* Si$_{0.5}$Ge$_{0.5}$(100)(2×1) with one H at each end of every dimer, after taking up 3.3 × 10¹⁴ HF/cm², recoil ejection of H from the surface, H knocked outward at 0° to the surface normal, starting 1.79 Å below the highest atom, 1 H-Ge bond to the substrate, 1.22 nm² supercell at 0 K: r2SCAN molecular dynamics (remark: not checked against measurements) outward kinetic energy of escaped hydrogen (estimated, 3.356 eV recoil) 0.09 eV, outward kinetic energy of escaped hydrogen (estimated, 4.77 eV recoil) 1.53 eV
* H/Si(100) at a coverage of 3.4 nm⁻² (substrate initially bare with p(2×2) buckled dimers), recoil ejection of H from the surface, hydrogen at the very top of the slab, attached through 1 H–Si bond, recoiling perpendicularly outward, 0 K, 1.18 nm² cell: r2SCAN molecular dynamics (remark: not checked against measurements) outward kinetic energy of escaped hydrogen (estimated, 3.7 eV recoil) 0.09 eV, outward kinetic energy of escaped hydrogen (estimated, 5.2 eV recoil) 1.64 eV